Task: estimate the DFT-PBE result for orthorhombic MnCoPt3Ni3 in Pmm2 (1/1 superlattice).
Answer: mean density of states in a window of roughly ±0.4 eV centred on E_F 1.136 states/eV per atom, near-E_F spin polarization -34.07 % and maximum site-projected spin moment 3.455 μ_B

Task: estimate the PBE+D3(BJ) result for hexagonal NbWS4 in P-6m2 (remark: doubtful).
Answer: mean density of states in a window of roughly ±0.4 eV centred on E_F 0.360 states/eV per atom

Q: What does DFT-PBE give for tetragonal ZrTiCr2N4 in P4/mmm (2/2 superlattice)?
A: The mean density of states in a window of roughly ±0.4 eV centred on E_F is 0.389 states/eV per atom, the near-E_F spin polarization is 9.22 % and the maximum site-projected spin moment is 2.617 μ_B.

Task: estimate the DFT-PBE result for alpha-Zr in P63/mmc.
Answer: mean density of states in a window of roughly ±0.4 eV centred on E_F 1.078 states/eV per atom

Task: estimate the r²SCAN+rVV10 result for NbMoCSi in P3m1.
Answer: mean density of states in a window of roughly ±0.4 eV centred on E_F 0.584 states/eV per atom

Q: What does MS2 give for Ta2HfNbV2C4 in Pc (2 + 2 superlattice)?
A: The mean density of states in a window of roughly ±0.4 eV centred on E_F is 0.304 states/eV per atom.

Q: What does PBE+D3(BJ) give for trigonal ZrSnS2Te2 in P3m1?
A: The mean density of states in a window of roughly ±0.4 eV centred on E_F is 0.324 states/eV per atom.

Task: estimate the DFT-PBE result for CoNiSi2Ge2 in P4mm (1 + 1 superlattice).
Answer: mean density of states in a window of roughly ±0.4 eV centred on E_F 0.269 states/eV per atom